DFT results

According to DFT (PBEsol), Na2YBiTeSe3 (Pm) has a transverse sound velocity vt of the polycrystalline aggregate of 2.009 km/s and a Debye temperature ΘD from the average sound velocity of 220.9 K.
According to r2SCAN meta-GGA, AuCu2AsTe4 (I-42m) (on the lattice of AgCu2AsTe4) (remark: without LO-TO splitting) has a highest-frequency Γ mode without LO–TO splitting of 188 cm⁻¹.
At the HISS level, Ti2SiN (R3m) shows a computed band-gap energy of 0.00 eV.
According to r2SCAN meta-GGA, VTaCB (P-6m2) has a ΔHf of -0.29 eV/atom.